Computed values

In7Pd3 in Im-3m, no. 229 was studied in DFT-r2SCAN, where its mean atomic volume equals 21.4 Å3/atom.
a Fm-3m sodium sulfide (111)/P-3m1 Sm2O2Se(01-11) heterostructure, lattice match 2 was studied in r2SCAN+rVV10 with HSE06 band edges (remark: 4f levels left out), where its valence band offset ΔEv (positive if lower in Sm2O2Se) equals -0.139 eV and its conduction band offset ΔEc (positive if lower in Sm2O2Se) equals 0.475 eV.